compound  space group  method  volume [Å³/atom]
YAgCuPb  F-43m  DFT (r2SCAN)  20.7
Ti3MoSi4  Pm, no. 6  SevenNet-l3i5 (machine-learned potential)  14.7
Ag3BiSe4  I-42m  DFT-PBEsol  27.3
Mo2TiSe6  P-31m  SCAN+rVV10  20.9